* NaGaS2 [I-42d], Mn substituting for Na, 1 in 8: PBEsol net μ_spin per cell 4.074 μB, largest atomic spin magnetic moment 3.733 μB
* WTe₂ (tungsten telluride), I_Te in a sheet, biaxial strain ε_∥ = +2%, I doping level 7.14%: PBEsol (remark: doubtful: the moment doesn't fit the electron count, so bands are partly filled on this k-mesh) net μ_spin per cell 0.542 μB, largest atomic spin magnetic moment 0.080 μB
* Sb2STe2, neutral Sb vacancy (6-fold site) in a sheet, 35-atom cell: PBEsol (remark: doubtful: the moment doesn't fit the electron count, so bands are partly filled on this k-mesh) net μ_spin per cell 0.560 μB, largest atomic spin magnetic moment 0.068 μB
* alpha-Si3N4 [P31c], C substituting for N (site 2 of 4), 1 in 16: mBJ net μ_spin per cell 1 μB, largest atomic spin magnetic moment 0.417 μB
* cassiterite (SnO₂), V_Sn⁰, 24 atoms/cell: LDA net μ_spin per cell 3.928 μB, largest atomic spin magnetic moment 0.668 μB
* ordered Mg₀.₂₅Zn₀.₇₅O [#8], Cu_Mg (site 2 of 2), site fraction 1/4: PBEsol+D3 net μ_spin per cell 1 μB, largest atomic spin magnetic moment 0.557 μB
* BaHCl [#129], V_Cl⁰, 24 atoms/cell: optB88-vdW net μ_spin per cell 1 μB, largest atomic spin magnetic moment 0.185 μB
* K₂TiF₆ (potassium titanium fluoride) [#147], Tiᵢ⁰, 27 atoms/cell: PBE net μ_spin per cell 2 μB, largest atomic spin magnetic moment 0.506 μB
* alpha-GaF₃, Fe_Ga, site fraction 1/8: PBE net μ_spin per cell 5 μB, largest atomic spin magnetic moment 4.160 μB
* MgCr₂O₄ (magnesium chromium oxide) [#141], V_Cr⁰, 28 atoms/cell: PBE net μ_spin per cell 1.999 μB, largest atomic spin magnetic moment 2.714 μB
* ordered Si₁.₅Ge₁.₅N₄ [#146], V_N⁰ (next to 2 Ge and 1 Si), 28 atoms/cell: PBE+D3(BJ) net μ_spin per cell 1 μB, largest atomic spin magnetic moment 0.070 μB
* MgV2O6 [C2/m], neutral Mg-on-V antisite, 27-atom cell: TPSS net μ_spin per cell 1 μB, largest atomic spin magnetic moment 0.397 μB
* MgZnO2 [P3m1], neutral Mg vacancy, under -1% of biaxial strain in the (0001) plane, 36-atom cell: PBE net μ_spin per cell 1.999 μB, largest atomic spin magnetic moment 0.264 μB
* ordered GaTe₀.₇₅Se₀.₂₅ [#156], Ga_Te⁰ (site 2 of 3), 32 atoms/cell: vdW-DF (remark: doubtful: the moment doesn't fit the electron count, so bands are partly filled on this k-mesh) net μ_spin per cell 0.556 μB, largest atomic spin magnetic moment 0.176 μB
* HfSe₂ (hafnium selenide), P_Se in a sheet, biaxial strain ε_∥ = -0.8%, P doping level 7.14%: PBEsol (remark: doubtful) net μ_spin per cell 0.378 μB, largest atomic spin magnetic moment 0.019 μB
* MnSe [R-3m], Ga substituting for Mn, 1 in 14: r2SCAN net μ_spin per cell 4 μB, largest atomic spin magnetic moment 4.372 μB
* MgCd₂SSe₂ [#44], As_S, -1.2% biaxial strain in the (001) plane (indexed on the ordered cell), 1 in 5: LDA (remark: doubtful) net μ_spin per cell 0.491 μB, largest atomic spin magnetic moment 0.179 μB
* Si4CGe3 [Pm], S substituting for C (site 2 of 2), 1 in 4: PBE (remark: doubtful) net μ_spin per cell 0.384 μB, largest atomic spin magnetic moment 0.024 μB
* SiO₂ [#182], N_O (site 2 of 2), site fraction 1/24: PBE net μ_spin per cell 1 μB, largest atomic spin magnetic moment 0.475 μB
* ordered WS₀.₇₅Se₁.₂₅ [#156], Se_W⁰ (site 3 of 4), 36 atoms/cell: PBE+D3(BJ) net μ_spin per cell 0.092 μB, largest atomic spin magnetic moment 0.025 μB
* VCr₂O₆ (vanadium chromium oxide) [#136], Bi_V, site fraction 1/4: LDA+U net μ_spin per cell 20 μB, largest atomic spin magnetic moment 2.613 μB
* Na₅ReO₆ (sodium rhenium oxide) [#12], V_Na⁰ (site 1 of 3), 36 atoms/cell: PBE net μ_spin per cell 0.999 μB, largest atomic spin magnetic moment 0.126 μB
* ordered ZnSe₀.₈Te₀.₂ [#119], Sb_Zn (site 1 of 3), x_Sb = 20%: PBEsol+U (remark: doubtful) net μ_spin per cell 0.382 μB, largest atomic spin magnetic moment 0.083 μB
* MgZn₃S₃Te [#156], P_Te, site fraction 1/4: r2SCAN+D3(BJ)-ATM (remark: doubtful: the moment doesn't fit the electron count, so bands are partly filled on this k-mesh) net μ_spin per cell 0.556 μB, largest atomic spin magnetic moment 0.079 μB
* ScAl3C3 [P63/mmc], neutral Al vacancy (3-fold site), 42-atom cell: r2SCAN (remark: doubtful: the moment doesn't fit the electron count, so bands are partly filled on this k-mesh) net μ_spin per cell 2.244 μB, largest atomic spin magnetic moment 0.340 μB
* ordered GaP₀.₆As₀.₄ [#8], V_As⁰ (site 1 of 2), 30 atoms/cell: PBEsol (remark: doubtful) net μ_spin per cell 0.107 μB, largest atomic spin magnetic moment 0.016 μB
* MnAl2O4 spinel [Fd-3m], neutral Al vacancy, 28-atom cell: r2SCAN (remark: doubtful) net μ_spin per cell 0.000 μB, largest atomic spin magnetic moment 3.458 μB
* ordered Sn₀.₇₅Ge₀.₂₅O₂ [#71], N_O (site 3 of 3), site fraction 1/16: PBE (remark: doubtful) net μ_spin per cell 1 μB
* Ta₂O₅ (tantalum oxide) [#59], F_O (site 2 of 3), x_F = 10%: AM05 (remark: doubtful) net μ_spin per cell 0.069 μB, largest atomic spin magnetic moment 0.032 μB
* AlB2N3 [Cmc21], neutral N interstitial, 48-atom cell: PBE net μ_spin per cell 1 μB, largest atomic spin magnetic moment 0.319 μB
* SiSSe [#156], Sb_Si, site fraction 1/9: HSEsol (remark: doubtful) net μ_spin per cell 0.000 μB, largest atomic spin magnetic moment 0.000 μB
* InS (indium sulfide), V_In⁰ in a sheet, 36 atoms/cell: PBE (remark: doubtful) net μ_spin per cell 0.932 μB